First-principles data

thortveitite-type scandium disilicate(110) surface, 10.1 Å slab by WC (remark: doubtful: it includes the strain energy of another functional's geometry) -> surface energy 1.06 J/m2
LaSO(110) surface (space group Cmce), 8.0 Å slab by DFT-PBEsol -> surface energy 0.97 J/m2
InBP2 (space group R3m), (11-20) surface, 7.3 Å film by DFT-PBEsol -> surface energy 0.25 J/m2
Li₄SSe(112̄0) surface (space group R3̄m), 10.4 Å slab by PET-OMat-S (machine-learned potential) -> surface energy 0.45 J/m2